According to HSE06, Y2Mg7S10 in P-1 has a theoretical minimum direct energy gap of 3.86 eV, a density of 2.98 g cm⁻³ and a decomposition energy (negative if stable) of 27 meV per atom. According to PBE, Al3Cr2O5(OH)5 in Cm has a theoretical minimum direct energy gap of 2.49 eV. At the r2SCANh level, tetragonal PbTiO3 shows a theoretical minimum direct energy gap of 3.98 eV, a density of 7.64 g cm⁻³ and a decomposition energy (negative if stable) of -22 meV per atom. Experimentally, it has a density of 7.94 g/cm³ (tetragonal, calculated from crystal structure). According to HSE06, Na3CoH6 in Fm-3m has a theoretical minimum direct energy gap of 4.43 eV. At the PBEsol level, BaYCuTe3 in Cmcm shows a theoretical minimum direct energy gap of 0.73 eV. At the HSE06 level, KZnP in P6_3/mmc shows a theoretical minimum direct energy gap of 1.67 eV. At the r2SCAN level, perovskite EuScO3 shows a theoretical minimum direct energy gap of 0.48 eV. According to PBE, ZrCoBi in F-43m has a theoretical minimum direct energy gap of 1.67 eV. At the HSE06 level, RbNaSe in P4/nmm shows a theoretical minimum direct energy gap of 3.03 eV. According to HSE06, KI2 in I4/mmm has a theoretical minimum direct energy gap of 2.09 eV. According to r2SCAN, Os2SbAsTe2 in P21 has a theoretical minimum direct energy gap of 1.51 eV. According to r2SCAN+rVV10, EuCO3 in P63mc has a theoretical minimum direct energy gap of 0.52 eV. At the HSE06 level, Y3Mg2N4Cl in P3m1 shows a theoretical minimum direct energy gap of 2.44 eV. At the HSE06 level, BaSc2O4 in Cmcm shows a theoretical minimum direct energy gap of 4.22 eV. According to r2SCAN+U, FeF2 in C2/m has a theoretical minimum direct energy gap of 2.86 eV. According to HSE06, Ba2SrTaO6 in I4/m has a theoretical minimum direct energy gap of 0.30 eV.